Computed values

Compound; Space group; System; Functional; Remark; net spin moment [Bohr magnetons per atom]
rhombohedral ScFeCr2O6; R3; -; hybrid DFT (HSE06); not the ground state; 1.1
trigonal KNiRhCl6; P-31c; -; rMGGAC; -; 0.2
orthorhombic MnFe5Pd2; Pmmm; -; r2SCAN-L; -; 2.3
trigonal TiReS4; P-3m1; -; DFT (LDA); -; 0.0
Ba2MnGa2O6; R-3m; at 5 GPa; DFT (LDA); -; 0.3
monoclinic CoGeF4; C2/c; at 3 gigapascals; hybrid DFT (HSE06); -; 0.5
monoclinic YCoF5; C2/c; -; hybrid DFT (HSE06); -; 0.4
Cu6Fe2SnS8; P-4m2; -; BEEF-vdW; not the ground state; 0.4